First-principles data

SCAN+rVV10 predicts that a (1 1 0)-oriented surface of L21 GaNi$_{2}$Ta (10.4 Å film) has a work function φ of 4.64 eV.

PBEsol gives a (100) film of SrMg2Ir2 (about 11 Å thick (on the ordered crystal's own axes)) a work function φ of 3.83 eV.

SCAN+rVV10 gives a (0001)-oriented surface of rhombohedral Mo$_{6}$V in R$\bar{3}$m (12.6 Å film) a work function φ of 4.09 eV.

PBEsol gives a (1 0 0)-oriented surface of monoclinic Ni$_{5}$FeMn$_{4}$ in C2/m (11.5 Å film) a work function φ of 4.14 eV.